## cubic perovskite PbSnO3 (space group Pm-3m), on the lattice of CaSnO3
PET-OMat-S (machine-learned potential) results
remark: without LO-TO splitting
highest zone-center phonon: 700 cm⁻¹

## ordered NiGe₀.₂₅Si₀.₇₅ (space group P2₁)
PET-OMat-S (machine-learned potential) results
remark: doubtful: it relaxed to a cell whose proportions differ from the given one's by over 8%; without LO-TO splitting
highest zone-center phonon: 398 cm⁻¹

## hexagonal close-packed titanium, -2.4% biaxial strain in the (0001) plane
GFN1-xTB (tight binding) results
remark: without LO-TO splitting
highest zone-center phonon: 306 cm⁻¹

## Al₃PAsSb (space group P3m1), on the lattice of Ga3PAsSb
PET-MAD-S 1.6 (machine-learned potential) results
remark: without LO-TO splitting
highest zone-center phonon: 422 cm⁻¹